We ran r²SCAN on TaNbTiCN2 [P1] ((2,2) superlattice) and found that its mass per unit volume is 8.834 g/cm^3, its average nearest-neighbor distance ⟨dNN⟩ is 2.087 Å, its unit-cell parameter a is 5.103 Å, its b-axis lattice constant is 5.254 Å, its c lattice constant is 5.800 Å and its mean bond length at the Ta site for 3-fold coordination is 2.100 Å.

When ScNb [P-6m2] ((3,3) superlattice) is calculated with PBE, the mass per unit volume is 5.369 g/cm^3, the average nearest-neighbor distance ⟨dNN⟩ is 2.940 Å, the unit-cell parameter a is 3.212 Å, the c lattice constant is 14.32 Å, the mean bond length at the Sc site for 12-fold coordination is 3.197 Å and the mean bond length at the Nb site for 12-fold coordination is 3.041 Å.

When Y2GaN3 [P-3m1] is calculated with PBE, the mass per unit volume is 6.140 g/cm^3, the average nearest-neighbor distance ⟨dNN⟩ is 2.332 Å, the unit-cell parameter a is 3.372 Å, the c lattice constant is 7.950 Å and the mean bond length at the Ga site for 6-fold coordination is 2.272 Å.

When SnSi2 [I41/amd] is calculated with PBEsol, the mass per unit volume is 3.968 g/cm^3, the average nearest-neighbor distance ⟨dNN⟩ is 2.459 Å, the unit-cell parameter a is 4.092 Å, the c lattice constant is 17.48 Å and the mean bond length at the Sn site for 4-fold coordination is 2.570 Å.

We ran PBE on Co2Cu2AlGaAs2 [P21] ((2,2) superlattice) and found that its mass per unit volume is 7.230 g/cm^3, its average nearest-neighbor distance ⟨dNN⟩ is 2.353 Å, its unit-cell parameter a is 5.868 Å, its b-axis lattice constant is 5.911 Å, its c lattice constant is 6.509 Å and its conventional unit cell angle β is 90.04 degrees.

Experimentally, AlAs (cubic, F-43m) has a density of 3.76 g/cm³ (300 K). When AlAs [P63mc] is calculated with PBE, the mass per unit volume is 4.538 g/cm^3, the average nearest-neighbor distance ⟨dNN⟩ is 2.693 Å, the unit-cell parameter a is 2.866 Å, the c lattice constant is 10.48 Å and the mean bond length at the Al site for 4-fold coordination is 2.823 Å.

We ran PBEsol on Pr2TaSbTe2 [P-4m2] ((1,1) superlattice) and found that its mass per unit volume is 8.732 g/cm^3, its average nearest-neighbor distance ⟨dNN⟩ is 3.039 Å, its unit-cell parameter a is 4.178 Å, its c lattice constant is 9.149 Å, its mean bond length at the Sb site for 8-fold coordination is 3.099 Å and its mean bond length at the Ta site for 8-fold coordination is 3.099 Å.

When Hf2NbWO8 [P1] (2 + 2 superlattice) is calculated with PBE, the mass per unit volume is 9.392 g/cm^3, the average nearest-neighbor distance ⟨dNN⟩ is 2.073 Å, the unit-cell parameter a is 5.078 Å, the b-axis lattice constant is 5.352 Å, the c lattice constant is 10.13 Å and the mean bond length at the W site for 7-fold coordination is 2.109 Å.